First-principles data

Formula  Symmetry  Case  Theory  Remark  Ionization potential [eV]  measured
(11-20)-oriented CaZnSbH surface  R-3m  8.6 Å thick layer  r²SCAN  -  4.5  -
InGaNAs  R3m  (11-20) surface, 5.6 Å film  r²SCAN  -  5.0  -
(001)-oriented K2MgH4 surface  I4/mmm  13.4 Å thick layer  LAK  -  3.9  -
(11-20)-oriented Al5P2As2Sb surface  R3m  8.0 Å thick layer  DFT-LDA  -  5.3  -
ZrOTe  P4/nmm  atomically thin sheet, 1-layer slab  mTASK  -  5.3  -
SnPtO4  -  neutral missing oxygen atom (VO) (next to 1 Pt and 2 Sn) in a sheet, 36-atom host supercell  r2SCAN+D3(BJ)-ATM  doubtful  7.3  -
(10-11)-oriented SrRu2O6 surface  P-31m  6.8 Å thick layer  HSE  -  5.2  -
Pb2O3  P21/c  (001) surface, 14.4 Å film  HISS  -  6.5  -
(010)-oriented strontium zinc oxide surface  Pnma  6.6 Å thick layer  r2SCAN+D4  -  5.0  -
(010)-oriented ScInAl2N4 surface  C2/m  6.1 Å thick layer  r²SCAN  -  4.4  -
Pb4CdSTe4  R-3m  (11-20) surface, 6.6 Å film  r²SCAN  -  4.7  -
(110)-oriented NaAlSe2 surface  I-42d  11.7 Å thick layer  HSE  -  6.2  -
(010)-oriented B3PAsSb surface  Cm  8.5 Å thick layer  PBEsol+D3(BJ)  -  5.2  -
Ca2ZrO4  Pbam  (100) surface, 14.2 Å film  mTASK  -  5.5  -
(110)-oriented BaMgGe surface  P213  15.3 Å thick layer  DFT-LDA  -  2.7  -
(010)-oriented honeycomb layered Na3SbCo2O6 surface  -  9.1 Å thick layer  HISS  -  5.7  -
CdZn2Te3  Cmc21  (100) surface, 19.7 Å film  DFT-LDA  -  5.4  -
(11-20)-oriented InAl2NAs2 surface  P3m1  5.8 Å thick layer  GGA-PBEsol  -  5.2  -
Sn2Ge2S3Se5  Pm  atomically thin sheet, 1-layer slab  PBEsol+D3  doubtful  6.1  -
(001)-oriented AuCuSeS3 surface  P21/m  7.6 Å thick layer  HSE  -  5.7  -
WSSe  Pnma  sheet, 1 layer  HSE06+D3(BJ)  -  5.7  -
AcAt3  -  (0001) film, about 12 Å thick  optB86b-vdW  -  5.6  -
(101)-oriented silver mercury iodide surface  I-42m  11.3 Å thick layer  HSE  -  6.6  -
(11-20)-oriented lanthanum fluoride selenide surface  P63/mmc  6.3 Å thick layer  HSE  -  5.1  -
α-cristobalite SiO2  P41212  (001) surface, 7.0 Å film  r²SCAN  -  8.4  SiO2 (amorphous): ionisation energy 9.4 eV
CdSnGe2O6  C2/c  (001) surface, 10.5 Å film  DFT-LDA  -  5.9  -
(100)-oriented In3Ga2PSb4 surface  Imm2  8.8 Å thick layer  r²SCAN  -  4.7  -
Ag2BrI  P63mc  atomically thin sheet, 1-layer slab  PBE0@PBE  doubtful  7.2  -
InSe2  C2/m  atomically thin sheet, 2 layers thick  rVV10  -  5.6  -
titanium trichloride  C2/c  atomically thin sheet, 1-layer slab  r²SCAN  -  5.7  -
(11-20)-oriented SrCa2N2 surface  P-3m1  11.8 Å thick layer  r2SCAN+rVV10  -  2.9  -
(100)-oriented MgSbSe2Br surface  C2/m  13.0 Å thick layer  HSE  -  5.9  -